MgMnB4 (space group Pbam) was studied in DFT-r2SCAN, where its maximum local magnetic moment equals 1.71 Bohr magnetons, its magnetic polarization J equals 0.00 T, its Fermi-level spin polarization magnitude equals 0.00 % and its energy gain of the FM state over the most stable alternative spin configuration equals -51 meV per magnetic atom. Within DFT-r2SCAN, Dy2PdGeO6 (space group C2/c) is found to have an E_f of -2.65 eV per atom. Cs2InSbCl6 (space group Fm-3m) was studied in DFT-r2SCAN, where its total magnetic moment per atom equals 0.00 μB/atom. Within DFT-r2SCAN, the (001) surface of TaNbO4 (space group P21) is found to have an ionization potential of 4.95 eV. Within DFT-r2SCAN, Ni5Pt7 (space group P4/mmm) is found to have a K_0 of 232 GPa. ZrMnFe (space group P-4m2) was studied in PBEsol+DMFT at 600 K with a fixed double counting, paramagnetic, where its theoretical paramagnetic-phase band gap from dynamical mean-field theory equals 0.0 eV, its mass enhancement m*/m from DFT+DMFT equals 2.70, its Sommerfeld coefficient γ per formula unit from DMFT equals 38.9 mJ/(mol K²), its equal-time local moment from DMFT equals 2.61 Bohr magnetons and its local magnetic moment at long times in dynamical mean-field theory equals 1.70 Bohr magnetons. Within r2SCAN+rVV10, RuGaSb2 (space group Cmce) (NM calculation) is found to have a density of 8.11 g/cm³, a cohesive energy (E_coh) of 3.94 eV per atom and a DOS at E_F of 0.475 per eV per atom. Within DFT-r2SCAN, AuAl (space group Cmcm) is found to have a total magnetic moment per atom of 0.00 μB/atom.